Relaxed structures from a DFT study of Al(CH3)2Cl adsorbed on Al-terminated γ-TiAl(110) precovered with 19.0 Ti per nm²

They can include metastable forms and reference structures, such as a clean host or a free molecule. Learned potentials proposed many of the starting structures, and made any amorphous part.

A slab (Al49C2ClH6Ti62), relaxed in rev-vdW-DF2 with the first 48 atoms held:
120
Lattice="12.1905 0 0 -4.0635 11.2331 0 0 0 30" pbc="T T F"
Al 0 1.404 6
Al 4.064 1.404 6
Al 8.127 1.404 6
Al 0 4.212 6
Al 4.064 4.212 6
Al 8.127 4.212 6
Al 0 7.021 6
Al 4.064 7.021 6
Al 8.127 7.021 6
Al 0 9.829 6
Al 4.064 9.829 6
Al 8.127 9.829 6
Ti 2.032 0 7.404
Ti 6.095 0 7.404
Ti 10.159 0 7.404
Ti 2.032 2.808 7.404
Ti 6.095 2.808 7.404
Ti 10.159 2.808 7.404
Ti -2.032 5.617 7.404
Ti 2.032 5.617 7.404
Ti 6.095 5.617 7.404
Ti -2.032 8.425 7.404
Ti 2.032 8.425 7.404
Ti 6.095 8.425 7.404
Al 0 1.404 8.808
Al 4.064 1.404 8.808
Al 8.127 1.404 8.808
Al 0 4.212 8.808
Al 4.064 4.212 8.808
Al 8.127 4.212 8.808
Al 0 7.021 8.808
Al 4.064 7.021 8.808
Al 8.127 7.021 8.808
Al 0 9.829 8.808
Al 4.064 9.829 8.808
Al 8.127 9.829 8.808
Ti 2.032 0 10.212
Ti 6.095 0 10.212
Ti 10.159 0 10.212
Ti 2.032 2.808 10.212
Ti 6.095 2.808 10.212
Ti 10.159 2.808 10.212
Ti -2.032 5.617 10.212
Ti 2.032 5.617 10.212
Ti 6.095 5.617 10.212
Ti -2.032 8.425 10.212
Ti 2.032 8.425 10.212
Ti 6.095 8.425 10.212
Al 0.005 1.397 11.614
Al 4.074 1.407 11.622
Al 8.113 1.402 11.614
Al 0.008 4.204 11.601
Al 4.064 4.212 11.621
Al 8.121 4.21 11.609
Al -0.001 7.024 11.604
Al 4.06 7.021 11.611
Al 8.131 7.025 11.607
Al 0 9.834 11.62
Al 4.058 9.824 11.618
Al 8.132 9.837 11.622
Ti 2.049 0.01 13.018
Ti 2.055 2.803 12.987
Ti 6.094 2.83 13.019
Ti 10.142 2.805 12.954
Ti -2.026 5.605 12.954
Ti 2.02 5.613 12.979
Ti 6.101 5.607 12.973
Ti -2.032 8.437 12.983
Ti 2.021 8.42 12.991
Ti 6.105 8.426 12.985
Ti 2.031 11.232 12.995
Ti 6.08 11.222 12.988
Al -0.005 1.358 14.441
Al 8.093 1.409 14.447
Al 0.012 4.195 14.393
Al -0.027 7.046 14.413
Al 4.05 7.024 14.419
Al 8.158 7.021 14.418
Al 4.103 1.41 14.481
Al 4.039 4.231 14.53
Al 8.155 4.218 14.504
Al 0.006 9.843 14.493
Al 4.046 9.802 14.468
Al 8.137 9.853 14.477
Ti 6.107 5.675 15.648
Ti 10.184 2.778 15.662
Ti -1.961 5.6 15.727
Ti 2.011 2.782 15.782
Ti 1.924 5.629 15.809
Ti 2.014 8.389 15.799
Ti 6.144 8.42 15.787
Ti -2.068 8.463 15.805
Ti 2.064 11.207 15.835
Ti 6.016 11.191 15.779
Ti 2.091 0.022 15.88
Ti 6.084 2.857 15.892
Ti 0.095 4.106 17.241
Ti 8.073 6.831 17.219
Ti 4.41 6.867 17.249
Ti 11.609 1.407 17.317
Ti 8.195 1.528 17.293
Ti -0.379 6.977 17.312
Ti 4.034 9.69 17.285
Ti 0.033 9.76 17.3
Ti 8.188 9.92 17.29
Ti 4.316 1.446 17.354
Ti 3.624 4.146 17.465
Ti 8.882 4.09 17.57
Al 6.246 4.634 18.026
Ti 2.053 7.11 18.115
Ti 1.82 1.594 18.17
H 9.121 1.367 19.291
C 8.762 2.435 19.255
C 7.883 5.476 19.288
H 7.946 6.596 19.367
Cl 3.616 2.536 19.556
H 9.632 2.994 19.664
H 8.863 5.105 19.66
H 7.948 2.507 19.996
H 7.183 5.24 20.116

A slab (Al49C2ClH6Ti62), relaxed in rev-vdW-DF2 with the first 48 atoms held:
120
Lattice="12.1905 0 0 -4.0635 11.2331 0 0 0 30" pbc="T T F"
Al 0 1.404 6
Al 4.064 1.404 6
Al 8.127 1.404 6
Al 0 4.212 6
Al 4.064 4.212 6
Al 8.127 4.212 6
Al 0 7.021 6
Al 4.064 7.021 6
Al 8.127 7.021 6
Al 0 9.829 6
Al 4.064 9.829 6
Al 8.127 9.829 6
Ti 2.032 0 7.404
Ti 6.095 0 7.404
Ti 10.159 0 7.404
Ti 2.032 2.808 7.404
Ti 6.095 2.808 7.404
Ti 10.159 2.808 7.404
Ti -2.032 5.617 7.404
Ti 2.032 5.617 7.404
Ti 6.095 5.617 7.404
Ti -2.032 8.425 7.404
Ti 2.032 8.425 7.404
Ti 6.095 8.425 7.404
Al 0 1.404 8.808
Al 4.064 1.404 8.808
Al 8.127 1.404 8.808
Al 0 4.212 8.808
Al 4.064 4.212 8.808
Al 8.127 4.212 8.808
Al 0 7.021 8.808
Al 4.064 7.021 8.808
Al 8.127 7.021 8.808
Al 0 9.829 8.808
Al 4.064 9.829 8.808
Al 8.127 9.829 8.808
Ti 2.032 0 10.212
Ti 6.095 0 10.212
Ti 10.159 0 10.212
Ti 2.032 2.808 10.212
Ti 6.095 2.808 10.212
Ti 10.159 2.808 10.212
Ti -2.032 5.617 10.212
Ti 2.032 5.617 10.212
Ti 6.095 5.617 10.212
Ti -2.032 8.425 10.212
Ti 2.032 8.425 10.212
Ti 6.095 8.425 10.212
Al -0.008 1.391 11.614
Al 4.069 1.405 11.61
Al 8.131 1.397 11.607
Al -0.004 4.205 11.601
Al 4.063 4.211 11.61
Al 8.132 4.217 11.603
Al -0.001 7.029 11.602
Al 4.063 7.028 11.619
Al 8.126 7.035 11.616
Al -0.001 9.836 11.612
Al 4.073 9.819 11.623
Al 8.117 9.826 11.632
Ti 2.024 0.006 13
Ti 6.115 0 12.965
Ti 2.026 2.796 12.977
Ti 6.114 2.826 12.975
Ti 10.149 2.797 12.961
Ti -2.021 5.621 12.956
Ti 2.016 5.609 12.962
Ti 6.098 5.633 12.974
Ti -2.034 8.446 12.988
Ti 2.028 8.431 12.985
Ti 6.096 8.419 13.049
Ti 6.083 11.201 13.015
Al 4.107 1.442 14.416
Al 8.131 1.39 14.434
Al -0.023 4.17 14.415
Al 4.053 4.217 14.441
Al 8.161 4.227 14.42
Al -0.005 7.034 14.405
Al 0.011 9.86 14.432
Al -0.039 1.367 14.456
Al 4.022 7.031 14.478
Al 8.167 7.05 14.476
Al 4.049 9.792 14.526
Al 8.127 9.823 14.564
Ti 2.021 2.789 15.743
Ti 1.935 5.577 15.747
Ti 6.114 5.634 15.682
Ti 6.087 0.032 15.763
Ti 2.119 0.074 15.827
Ti 10.114 2.782 15.771
Ti 6.161 2.903 15.809
Ti -1.956 5.608 15.752
Ti 1.945 8.431 15.803
Ti -1.953 8.477 15.803
Ti 6.032 11.138 15.908
Ti 6.076 8.361 16.045
Ti 8.088 1.425 17.204
Ti 0.062 4.091 17.242
Ti 3.937 4.239 17.241
Ti 8.201 4.333 17.233
Ti -0.013 7.012 17.233
Ti -0.359 1.389 17.304
Ti 4.433 1.461 17.296
Ti 3.678 6.962 17.313
Ti 8.504 7.023 17.314
Ti -0.044 9.915 17.267
Ti 3.85 9.898 17.39
Ti 8.399 9.946 17.418
Ti 2.044 1.619 18.109
Ti 6.073 6.261 18.135
Al 6.124 9.114 18.647
H 4.015 10.969 19.291
H -3.387 9.947 19.535
C 4.405 9.947 19.567
H 3.515 9.281 19.663
C 7.7 9.976 19.727
H 7.468 11.005 20.051
Cl 5.898 7.186 20.313
H 7.609 9.332 20.619
H 4.788 10.077 20.589

A slab (Al49C2ClH6Ti62), relaxed in rev-vdW-DF2 with the first 48 atoms held:
120
Lattice="12.1905 0 0 -4.0635 11.2331 0 0 0 30" pbc="T T F"
Al 0 1.404 6
Al 4.064 1.404 6
Al 8.127 1.404 6
Al 0 4.212 6
Al 4.064 4.212 6
Al 8.127 4.212 6
Al 0 7.021 6
Al 4.064 7.021 6
Al 8.127 7.021 6
Al 0 9.829 6
Al 4.064 9.829 6
Al 8.127 9.829 6
Ti 2.032 0 7.404
Ti 6.095 0 7.404
Ti 10.159 0 7.404
Ti 2.032 2.808 7.404
Ti 6.095 2.808 7.404
Ti 10.159 2.808 7.404
Ti -2.032 5.617 7.404
Ti 2.032 5.617 7.404
Ti 6.095 5.617 7.404
Ti -2.032 8.425 7.404
Ti 2.032 8.425 7.404
Ti 6.095 8.425 7.404
Al 0 1.404 8.808
Al 4.064 1.404 8.808
Al 8.127 1.404 8.808
Al 0 4.212 8.808
Al 4.064 4.212 8.808
Al 8.127 4.212 8.808
Al 0 7.021 8.808
Al 4.064 7.021 8.808
Al 8.127 7.021 8.808
Al 0 9.829 8.808
Al 4.064 9.829 8.808
Al 8.127 9.829 8.808
Ti 2.032 0 10.212
Ti 6.095 0 10.212
Ti 10.159 0 10.212
Ti 2.032 2.808 10.212
Ti 6.095 2.808 10.212
Ti 10.159 2.808 10.212
Ti -2.032 5.617 10.212
Ti 2.032 5.617 10.212
Ti 6.095 5.617 10.212
Ti -2.032 8.425 10.212
Ti 2.032 8.425 10.212
Ti 6.095 8.425 10.212
Al -0.003 1.405 11.61
Al 4.068 1.409 11.606
Al 8.126 1.408 11.604
Al -0.006 4.208 11.618
Al 4.068 4.221 11.622
Al 8.127 4.218 11.62
Al -0.014 7.019 11.614
Al 4.069 7.014 11.614
Al 8.137 7.024 11.622
Al -0.006 9.827 11.609
Al 4.072 9.821 11.6
Al 8.127 9.829 11.621
Ti 2.042 2.811 12.984
Ti 6.096 2.822 12.983
Ti 10.148 2.805 12.991
Ti -2.032 5.616 12.995
Ti 2.017 5.607 12.988
Ti 6.113 5.628 13.019
Ti -2.033 8.448 13.019
Ti 2.016 8.422 12.953
Ti 6.119 8.421 12.987
Ti -2.025 11.225 12.972
Ti 2.038 11.223 12.953
Ti 6.083 11.23 12.979
Al -0.013 1.409 14.417
Al 4.095 1.408 14.416
Al 8.101 1.432 14.413
Al -0.033 7.027 14.446
Al 4.059 6.977 14.442
Al 4.076 9.812 14.393
Al -0.017 4.187 14.468
Al 4.074 4.238 14.478
Al 8.133 4.227 14.494
Al 8.167 7.028 14.482
Al 0.029 9.836 14.501
Al 8.104 9.85 14.531
Ti 2.046 0.06 15.646
Ti 2.055 8.397 15.661
Ti 2.102 11.219 15.725
Ti 10.051 0.014 15.808
Ti 2.08 2.806 15.787
Ti 6.059 2.849 15.806
Ti 10.145 2.774 15.799
Ti -1.998 5.593 15.835
Ti 1.952 5.577 15.779
Ti 6.077 8.401 15.782
Ti 6.156 5.64 15.883
Ti -2.042 8.477 15.892
Ti 4.011 1.217 17.216
Ti 0.344 1.25 17.246
Ti 4.16 9.724 17.242
Ti 7.747 1.362 17.312
Ti -0.029 4.077 17.286
Ti 8.164 4.142 17.3
Ti 4.124 4.306 17.29
Ti 3.478 7.026 17.317
Ti 0.067 7.149 17.292
Ti 8.379 7.064 17.353
Ti 7.685 9.764 17.468
Ti 0.753 9.714 17.569
Al -1.884 10.256 18.027
Ti 10.178 1.492 18.115
Ti 5.877 7.222 18.17
H 1.002 7 19.293
C 0.63 8.063 19.252
C -0.242 11.104 19.286
H 3.883 0.991 19.363
Cl 7.685 8.141 19.557
H 1.491 8.633 19.666
H 0.737 10.735 19.661
H -0.19 8.127 19.988
H -0.941 10.871 20.115

A slab (Al49C2ClH6Ti62), relaxed in rev-vdW-DF2 with the first 48 atoms held:
120
Lattice="12.1905 0 0 -4.0635 11.2331 0 0 0 30" pbc="T T F"
Al 0 1.404 6
Al 4.064 1.404 6
Al 8.127 1.404 6
Al 0 4.212 6
Al 4.064 4.212 6
Al 8.127 4.212 6
Al 0 7.021 6
Al 4.064 7.021 6
Al 8.127 7.021 6
Al 0 9.829 6
Al 4.064 9.829 6
Al 8.127 9.829 6
Ti 2.032 0 7.404
Ti 6.095 0 7.404
Ti 10.159 0 7.404
Ti 2.032 2.808 7.404
Ti 6.095 2.808 7.404
Ti 10.159 2.808 7.404
Ti -2.032 5.617 7.404
Ti 2.032 5.617 7.404
Ti 6.095 5.617 7.404
Ti -2.032 8.425 7.404
Ti 2.032 8.425 7.404
Ti 6.095 8.425 7.404
Al 0 1.404 8.808
Al 4.064 1.404 8.808
Al 8.127 1.404 8.808
Al 0 4.212 8.808
Al 4.064 4.212 8.808
Al 8.127 4.212 8.808
Al 0 7.021 8.808
Al 4.064 7.021 8.808
Al 8.127 7.021 8.808
Al 0 9.829 8.808
Al 4.064 9.829 8.808
Al 8.127 9.829 8.808
Ti 2.032 0 10.212
Ti 6.095 0 10.212
Ti 10.159 0 10.212
Ti 2.032 2.808 10.212
Ti 6.095 2.808 10.212
Ti 10.159 2.808 10.212
Ti -2.032 5.617 10.212
Ti 2.032 5.617 10.212
Ti 6.095 5.617 10.212
Ti -2.032 8.425 10.212
Ti 2.032 8.425 10.212
Ti 6.095 8.425 10.212
Al -0.002 1.401 11.609
Al 4.068 1.404 11.617
Al 8.122 1.401 11.603
Al 0.002 4.209 11.609
Al 4.065 4.214 11.621
Al 8.123 4.223 11.61
Al 0.007 7.022 11.607
Al 4.056 7.015 11.62
Al 8.128 7.021 11.61
Al 0.006 9.838 11.616
Al 4.057 9.822 11.614
Al 8.128 9.83 11.612
Ti 2.032 0.009 13.003
Ti 2.034 2.801 12.991
Ti 6.104 2.818 12.975
Ti 10.142 2.813 12.958
Ti -2.019 5.619 12.972
Ti 2.025 5.609 12.991
Ti 6.09 5.622 13.008
Ti -2.008 8.439 12.964
Ti 2.022 8.43 12.988
Ti 6.088 8.412 12.986
Ti 2.041 11.224 12.998
Ti 6.08 11.218 12.967
Al -0.047 1.406 14.413
Al 8.129 1.389 14.417
Al -0.016 4.201 14.437
Al 8.133 4.243 14.449
Al 0.01 7.033 14.447
Al 8.162 7.004 14.422
Al 8.123 9.838 14.438
Al 4.093 1.403 14.474
Al 4.067 4.216 14.491
Al 4.028 7.009 14.476
Al 4.06 9.794 14.477
Al 0.004 9.871 14.496
Ti -2.02 8.473 15.734
Ti 1.952 0.057 15.84
Ti 1.988 2.787 15.768
Ti 6.17 2.821 15.777
Ti 10.109 2.829 15.757
Ti -1.981 5.61 15.777
Ti 1.966 5.577 15.808
Ti 6.151 8.374 15.755
Ti 2.098 11.207 15.834
Ti 6.074 11.195 15.763
Ti 6.111 5.63 15.868
Ti 1.999 8.443 15.898
Ti 8.162 1.416 17.21
Ti -0.38 1.391 17.28
Ti 4.446 1.369 17.309
Ti 0.002 4.116 17.259
Ti 4.08 4.07 17.269
Ti 8.109 4.258 17.275
Ti 8.553 7.025 17.297
Ti -0.069 7.114 17.27
Ti 4.298 9.737 17.334
Ti 8.084 9.767 17.264
Ti -0.276 9.855 17.338
Ti 3.746 6.918 17.373
Ti 2.042 1.619 18.112
Ti 6.18 7.269 18.105
Al 2.222 8.669 18.653
H 4.082 10.747 19.24
H 3.528 6.107 19.288
Cl -0.023 8.636 19.535
C 2.8 6.903 19.623
C 3.27 10.101 19.682
H 1.894 6.332 19.878
H 2.534 10.842 20.034
H 3.239 7.275 20.565
H 3.742 9.638 20.565

A slab (Al49C2ClH6Ti62), relaxed in rev-vdW-DF2 with the first 48 atoms held:
120
Lattice="12.1905 0 0 -4.0635 11.2331 0 0 0 30" pbc="T T F"
Al 0 1.404 6
Al 4.064 1.404 6
Al 8.127 1.404 6
Al 0 4.212 6
Al 4.064 4.212 6
Al 8.127 4.212 6
Al 0 7.021 6
Al 4.064 7.021 6
Al 8.127 7.021 6
Al 0 9.829 6
Al 4.064 9.829 6
Al 8.127 9.829 6
Ti 2.032 0 7.404
Ti 6.095 0 7.404
Ti 10.159 0 7.404
Ti 2.032 2.808 7.404
Ti 6.095 2.808 7.404
Ti 10.159 2.808 7.404
Ti -2.032 5.617 7.404
Ti 2.032 5.617 7.404
Ti 6.095 5.617 7.404
Ti -2.032 8.425 7.404
Ti 2.032 8.425 7.404
Ti 6.095 8.425 7.404
Al 0 1.404 8.808
Al 4.064 1.404 8.808
Al 8.127 1.404 8.808
Al 0 4.212 8.808
Al 4.064 4.212 8.808
Al 8.127 4.212 8.808
Al 0 7.021 8.808
Al 4.064 7.021 8.808
Al 8.127 7.021 8.808
Al 0 9.829 8.808
Al 4.064 9.829 8.808
Al 8.127 9.829 8.808
Ti 2.032 0 10.212
Ti 6.095 0 10.212
Ti 10.159 0 10.212
Ti 2.032 2.808 10.212
Ti 6.095 2.808 10.212
Ti 10.159 2.808 10.212
Ti -2.032 5.617 10.212
Ti 2.032 5.617 10.212
Ti 6.095 5.617 10.212
Ti -2.032 8.425 10.212
Ti 2.032 8.425 10.212
Ti 6.095 8.425 10.212
Al -0.002 1.402 11.609
Al 4.071 1.421 11.598
Al 8.123 1.382 11.614
Al 0.006 4.216 11.606
Al 4.072 4.242 11.629
Al 8.114 4.209 11.6
Al 0.01 7.016 11.608
Al 4.069 7.024 11.627
Al 8.11 7.025 11.607
Al 0.01 9.818 11.594
Al 4.068 9.811 11.647
Al 8.11 9.83 11.613
Ti 2.041 0.023 12.938
Ti 10.14 5.591 12.934
Ti -2.042 8.434 12.928
Ti 2.039 2.844 12.972
Ti 6.103 2.823 12.968
Ti 10.152 2.769 12.959
Ti 2.045 5.639 13.041
Ti 6.1 5.645 13.035
Ti 2.058 8.396 13.049
Ti 2.01 11.209 12.967
Ti 6.106 11.211 13.026
Ti 6.078 8.417 13.068
Al 8.085 1.342 14.423
Al 4.082 1.466 14.383
Al -0.044 4.152 14.406
Al 8.143 4.152 14.409
Al -0.1 6.999 14.365
Al 8.212 7.021 14.383
Al -0.049 9.837 14.359
Al 8.181 9.889 14.429
Al 0.037 1.409 14.471
Al 4.099 4.297 14.465
Al 4.055 9.8 14.578
Al 4.067 7.033 15.202
Ti 2.126 0.064 15.712
Ti 10.095 2.702 15.733
Ti 10.147 5.518 15.73
Ti -2.035 8.465 15.727
Ti 1.886 11.191 15.725
Ti 6.085 2.826 15.799
Ti 2.122 2.896 15.766
Ti 1.721 5.617 15.843
Ti 6.397 5.642 15.849
Ti 1.712 8.404 15.828
Ti 6.416 8.446 15.871
Ti 6.135 11.201 15.917
Ti 4.059 1.459 17.191
Ti 4.121 4.588 17.218
Ti -0.302 7 17.236
Ti -0.126 9.871 17.241
Ti 7.911 1.242 17.257
Ti 0.592 1.451 17.321
Ti -0.244 4.04 17.274
Ti 8.331 3.992 17.331
Ti 8.412 6.999 17.263
Ti 8.287 9.944 17.289
Ti 3.923 9.548 17.366
Ti 2.77 6.985 17.775
Ti 5.334 7.04 17.791
Ti 10.308 1.752 18.199
Cl 3.372 11.057 19.312
Al 8.245 2.26 19.859
H 10.433 0.471 20.053
C 10.108 1.465 20.453
H 11.002 2.128 20.456
H 6.132 3.002 21.147
C 7.164 2.749 21.43
H 9.871 1.272 21.51
H 7.594 3.631 21.933
H 7.129 1.932 22.168

A slab (Al48Ti62), relaxed in rev-vdW-DF2 with the first 48 atoms held:
110
Lattice="12.1905 0 0 -4.0635 11.2331 0 0 0 30" pbc="T T F"
Al 0 1.404 6
Al 4.064 1.404 6
Al 8.127 1.404 6
Al 0 4.212 6
Al 4.064 4.212 6
Al 8.127 4.212 6
Al 0 7.021 6
Al 4.064 7.021 6
Al 8.127 7.021 6
Al 0 9.829 6
Al 4.064 9.829 6
Al 8.127 9.829 6
Ti 2.032 0 7.404
Ti 6.095 0 7.404
Ti 10.159 0 7.404
Ti 2.032 2.808 7.404
Ti 6.095 2.808 7.404
Ti 10.159 2.808 7.404
Ti -2.032 5.617 7.404
Ti 2.032 5.617 7.404
Ti 6.095 5.617 7.404
Ti -2.032 8.425 7.404
Ti 2.032 8.425 7.404
Ti 6.095 8.425 7.404
Al 0 1.404 8.808
Al 4.064 1.404 8.808
Al 8.127 1.404 8.808
Al 0 4.212 8.808
Al 4.064 4.212 8.808
Al 8.127 4.212 8.808
Al 0 7.021 8.808
Al 4.064 7.021 8.808
Al 8.127 7.021 8.808
Al 0 9.829 8.808
Al 4.064 9.829 8.808
Al 8.127 9.829 8.808
Ti 2.032 0 10.212
Ti 6.095 0 10.212
Ti 10.159 0 10.212
Ti 2.032 2.808 10.212
Ti 6.095 2.808 10.212
Ti 10.159 2.808 10.212
Ti -2.032 5.617 10.212
Ti 2.032 5.617 10.212
Ti 6.095 5.617 10.212
Ti -2.032 8.425 10.212
Ti 2.032 8.425 10.212
Ti 6.095 8.425 10.212
Al -0.002 1.404 11.614
Al 4.066 1.408 11.614
Al 8.127 1.406 11.605
Al 0.002 4.205 11.613
Al 4.061 4.211 11.618
Al 8.128 4.219 11.611
Al 0 7.022 11.605
Al 4.061 7.02 11.614
Al 8.13 7.025 11.615
Al 0.001 9.835 11.611
Al 4.065 9.821 11.612
Al 8.125 9.828 11.618
Ti 2.03 0.009 12.99
Ti 2.034 2.801 13.005
Ti 6.104 2.823 12.979
Ti 10.15 2.812 12.976
Ti -2.018 5.615 12.972
Ti 2.021 5.604 12.975
Ti 6.093 5.625 12.991
Ti -2.023 8.439 12.979
Ti 2.023 8.429 12.977
Ti 6.097 8.418 13.005
Ti 2.045 11.232 12.971
Ti 6.085 11.22 12.975
Al -0.035 1.403 14.445
Al 4.1 1.413 14.445
Al 8.126 1.41 14.422
Al -0.001 7.026 14.423
Al 4.029 7.02 14.445
Al 8.163 7.029 14.445
Al -0.006 4.178 14.459
Al 4.056 4.208 14.483
Al 8.141 4.24 14.451
Al 4.057 9.794 14.458
Al 8.12 9.825 14.483
Al 0.014 9.856 14.451
Ti 2.032 0.03 15.774
Ti 10.108 2.821 15.793
Ti 6.145 2.856 15.79
Ti -1.971 5.609 15.785
Ti 1.972 5.579 15.778
Ti 6.094 5.647 15.777
Ti 1.982 8.438 15.793
Ti -1.981 8.473 15.791
Ti 2.093 11.225 15.784
Ti 6.034 11.196 15.778
Ti 2.038 2.769 15.854
Ti 6.101 8.386 15.852
Ti 8.127 1.405 17.221
Ti 0.001 7.022 17.221
Ti -0.381 1.395 17.302
Ti 4.435 1.424 17.301
Ti 0.061 4.151 17.281
Ti 4.083 4.264 17.288
Ti 8.049 4.322 17.271
Ti 3.685 7.01 17.301
Ti 8.496 7.04 17.3
Ti 4.126 9.767 17.28
Ti -0.079 9.94 17.27
Ti 8.148 9.883 17.288
Ti 2.028 1.214 18.127
Ti 6.091 6.839 18.127
